DFT results

* Sr7Ru2O12 (P21212): r2SCAN meta-GGA ΔHf -2.4 eV per atom
* InPt7Nd12 (No. 140): r2SCAN meta-GGA ΔHf -1.0 eV per atom
* Ni2Sn (P63/mmc): r2SCAN meta-GGA ΔHf -0.1 eV per atom
* ReUB4 (No. 164): r2SCAN meta-GGA ΔHf -0.3 eV per atom
* full-Heusler AlNbFe2 (No. 225): r2SCAN meta-GGA ΔHf -0.2 eV per atom
* WTa4Sc7LiC9F6 (No. 8): r2SCAN meta-GGA ΔHf -1.8 eV per atom
* Bi2SbTe3 (P-3m1): r2SCAN+rVV10 ΔHf -0.2 eV per atom
* Al2MgSe4 (No. 166): HSE06+D3 ΔHf -1.1 eV per atom
* CuGeO3 (No. 12): r2SCAN+U+rVV10 ΔHf -1.4 eV per atom
* CoErSi (No. 62): r2SCAN meta-GGA ΔHf -0.7 eV per atom
* Zn3AgCa4 (No. 25): r2SCAN meta-GGA ΔHf -0.3 eV per atom
* Ti9C6Bi2 (No. 162): r2SCAN meta-GGA ΔHf -0.8 eV per atom
* Pt3NiW2 (No. 11): r2SCAN meta-GGA ΔHf -0.3 eV per atom
* Th2As2S (No. 62): r2SCAN+rVV10 ΔHf -1.7 eV per atom
* Ta3V2Si3C (P63/mcm): r2SCAN meta-GGA ΔHf -0.7 eV per atom
* Ba3K2Sb3 (No. 193): r2SCAN+rVV10 ΔHf -1.0 eV per atom
* V2MgRb2Cs4PoO8 (No. 164): r2SCAN meta-GGA ΔHf -2.3 eV per atom
* Cu4Si5O12 (No. 114), non-spin-polarized: HSE06 hybrid DFT ΔHf -2.2 eV per atom
* Ba2Sb (I4/mmm): r2SCAN+rVV10 ΔHf -1.1 eV per atom
* Bi9Pb8Te9 (No. 12): rev-vdW-DF2 ΔHf -0.2 eV per atom
* IrGaO4 (No. 65): r2SCAN meta-GGA ΔHf -1.3 eV per atom
* Hg2Ag2Zr15Sb (No. 166): r2SCAN+rVV10 ΔHf -0.2 eV per atom
* Cu2CaO4 (No. 57): HSE06 hybrid DFT ΔHf -1.2 eV per atom
* GdCd11O7NS4 (P1): r2SCAN meta-GGA ΔHf -1.1 eV per atom
* Li2HfN2 (R-3m): r2SCAN meta-GGA ΔHf -1.3 eV per atom
* ordered RhIn0.8Al0.2 (No. 65): r2SCAN+rVV10 ΔHf -0.6 eV per atom
* Al2SiS (I-42d): r2SCAN meta-GGA ΔHf -0.4 eV per atom
* RhInCs2Te2Se2 (No. 164): r2SCAN+rVV10 ΔHf -0.9 eV per atom
* Nb2O5 (No. 59): r2SCAN meta-GGA ΔHf -2.9 eV per atom; vs expt.: Nb2O5 (phase not stated): formation enthalpy = -462.96 kcal/mol (298 K)
* TaSi2N4 (No. 187): r2SCAN meta-GGA ΔHf -1.2 eV per atom
* Zn2Mo3O8 (P63mc): r2SCAN meta-GGA ΔHf -2.0 eV per atom
* Hf2BBi2 (No. 166): r2SCAN meta-GGA ΔHf -0.5 eV per atom